Computed values

1. SiO2(101) (α-cristobalite, OSiMe3: 2.4 nm⁻², OH: 2.4 nm⁻²), surface Si atom (bonded to O and 2 C, and to C of the adsorbate; 1.4 Å below the adsorbate-free surface's top heavy atom) beside reacted CH2 (turned into C2H5 (with CH3 from the slab, on Si)), coverage 0.61 per nm²: r²SCAN+rVV10 (remark: one of several forms of this termination; other products may be lower) Si–O bond length 1.68 Å, Si–C bond length 1.86 Å, substrate–adsorbate bond distance d(Si–C) 1.89 Å
2. bare In0.5Ga0.5As(110), C atom (bonded to H, N and C; one of 2 alike) of intact adsorbed pyridine, coverage 0.69 per nm²: r²SCAN on r²SCAN+rVV10 geometries (remark: the alloy is an ordered stand-in; less sure, as electrons probably drifted into a level that the hole pulls down) Bader atomic charge q(C) in the core-hole final state, hole charge counted -0.74 e, number of electrons gained by the adsorbate on core-hole formation from Bader analysis, which overestimates the charge transfer 0.41
3. hexagonal La2O3 [P-3m1], Ge on La's site next to Ge on La's site, charge -2, on the O site with 4 La at 2.37 to 2.45 Å: DFT-r2SCAN QTAIM charge of a single O atom 1.0 Å away from the defect centre -1.35 e, QTAIM charge of a single La atom 2.2 Å away from the defect centre 2.10 e, QTAIM charge of a single O atom 2.6 Å away from the defect centre -1.37 e, QTAIM charge of a single O atom 2.8 Å away from the defect centre -1.38 e, QTAIM charge of a single O atom 3.0 Å away from the defect centre -1.37 e, QTAIM charge of a single O atom 3.2 Å away from the defect centre -1.34 e
4. elemental silicon, Bi–Bi defect pair (Bi_Si–Bi_Si), net spin 0 μB at charge +2 and 1 μB at charge +1: r²SCAN + one-dimensional multiphonon theory with HSE06 coupling (remark: one charge is never the lowest (negative U); the pair isn't bound at some charges; depends on the cell's size; from an extrapolated curve; other routes probably dominate; such values missed their lab check badly, and real capture can be far faster) direct nonradiative multiphonon electron capture cross section at T = 300 K, initial charge state +2 1.2e-22 cm²
5. am-InGaZnO4, O atom (bonded to 1 Ga and 3 Zn; 2.92 Å from the defect) at an O vacancy (charge +2; the missing O was bonded to 2 Ga and 1 Zn; nearest metals Zn at 2.1 Å, Ga at 2.4 Å, Zn at 2.9 Å, Ga at 2.9 Å and In at 3.1 Å): HSE06 on r²SCAN geometries (remark: such values missed their lab check; a learned potential made the glass) electric quadrupole coupling constant C_Q of the O-17 nucleus -1.60 MHz
6. RhF6* → RhF5* + F* on Rh(111) already carrying 6.0 × 10¹⁴ NH/cm², 1.01 nm² cell: harmonic transition-state theory on RPBE//rev-vdW-DF2 (remark: the layer rearranges into a higher form than its reference, and a lower one may exist; may be too fast, as any rise to the separated fragments isn't counted) log10(k_f/s⁻¹) at 200 °C 2.0, log10(k_f/s⁻¹) at 300 °C 3.8, log10(k_f/s⁻¹) at 400 °C 5.1
7. Ta substituting for one N atom in the first atomic plane of the N-terminated (10-11) surface of TaN in the ε phase, Ta relaxes off the site: RPBE on rescaled rev-vdW-DF2 geometries (remark: the same calculation in rev-vdW-DF2 missed its lab check on pure metals; reference state: metastable, as a structure with a displaced host atom lies over 1 eV lower) energy of segregation from the corresponding site 4.8 Å deep to this site (negative if favorable) -5.90 eV
8. gas-phase reaction Ti(N(CH3)2)4 + cyclo[NHSiH2NHSiH2] → Ti(NHSiH2NHSiH2N(CH3)2)(N(CH3)2)3, second reactant: a molecular model of a silazane ring of two Si; surface modeled: silicon nitride: ωB97M-V//ωB97X-D3(BJ) (remark: not checked against measurements; a structure keeps a stray imaginary mode) 298 K reaction enthalpy -119.6 kJ/mol, ΔG_rxn (100 °C, 1 bar) -52.7 kJ/mol, ΔG_rxn (200 °C, 1 bar) -34.3 kJ/mol, ΔG_rxn (300 °C, 1 bar) -16.0 kJ/mol, ΔG_rxn (400 °C, 1 bar) 2.2 kJ/mol
9. polar orthorhombic (Pca21) HfO2 with Sc on 6.25% of the cation sites and compensating vacancies on 1.56% of the O sites, (111) film at -3% biaxial strain, one quasi-random Hf30Sc2O63 cell, uniform polarization reversal with oxygen crossing the cation planes, through Pbcm: DFT-r2SCAN (remark: not checked against measurements) barrier height for polarization switching 149.5 meV per formula unit, energy of the polarization-reversed state with respect to the starting state, for a fixed dopant arrangement 9.3 meV per formula unit, spontaneous polarization P_s (half the switched charge along c) 68.6 μC/cm²
10. Mo(110), with half a layer of O in threefold hollows (2×1), C atom (bonded to 2 H, N and C; one of 4 alike) of intact adsorbed Hf(NEtMe)4, coverage 0.55 per nm²: r²SCAN on r²SCAN+rVV10 geometries (remark: at best metastable, as a reacted form is lower) Bader charge on C in the ground state 0.37 e, Bader atomic charge q(C) in the core-hole final state, hole charge counted -0.77 e, number of electrons gained by the adsorbate on core-hole formation from Bader analysis, which overestimates the charge transfer 0.41, initial-state ΔBE(C 1s) range across like atoms (max − min) 0.34 eV
11. hydroxyl-covered α-Al2O3(0001) surface bearing 15.3 bridging OH groups nm⁻², reaction O-H* + O-SiH(NMe2)2* → (O)2SiH(NMe2)* + HNMe2 (later ligand exchange; following O-H* + SiH(NMe2)3 → O-SiH(NMe2)2* + HNMe2; the grafted Si is bonded to one O of the surface), 1.37 nm² cell: rev-vdW-DF2//r²SCAN+rVV10 (remark: not checked against measurements; other bonds change too; the by-product is still bonded) reaction energy, final state = products on the surface before desorption 0.21 eV, energy needed to release the adsorbed product into the gas phase 0.40 eV
12. Al8SbAs7 [F-43m], Ag on Al's site, an ordered alloy, on the 16e site with 4 As neighbours at a mean 2.48 Å: DFT-HSE06 (remark: may be too deep) ZPL energy for electron capture by the -1 charge state 0.74 eV, Franck-Condon shift d_FC for capture of an electron by a center of charge -1 0.12 eV, mean phonon energy ħω for electron capture at q = -1 37 meV, lower bound on the Huang–Rhys factor S for electron capture in charge state -1 3.2, classical activation energy for non-radiative electron capture by a centre of charge -1 0.83 eV, luminescence peak if a centre of charge -1 captures an electron radiatively 0.62 eV